Calculated properties

## SnSe (P21/m), -3% uniaxial strain along [100]
HISS+SOC results
electron effective mass: 0.21 m_0

## C8H12S4 (P-1), at 1 GPa
rVV10 results
calculated energy band gap: 1.27 eV

## S₂Sb (C2/m), (001) in-plane biaxial strain of +3%
GW (G0W0 from r2SCAN) results
calculated energy band gap: 1.41 eV

## Ca₂SrTe₄Y (P2/m)
AM05 results
remark: doubtful: it includes the strain energy of another functional's geometry
ΔEf: -1.54 eV/atom

## AgAl₄CuNiPt (Pmmm)
PBEsol results
lowest Γ-point phonon frequency excluding acoustic modes (imaginary reported as negative): 38.88 cm⁻¹

## ordered In₀.₈₇₅Al₀.₁₂₅As (Amm2)
vdW-DF3-opt1 results
remark: doubtful: it includes the strain energy of another functional's geometry
ΔEf: -0.22 eV/atom

## AlAu₂GaSSe₃ (P1)
PBEsol results
volume: 22.7 Å³ per atom

## I₁₂OsS₂ (C2/m)
rVV10 results
volume: 39.8 Å³ per atom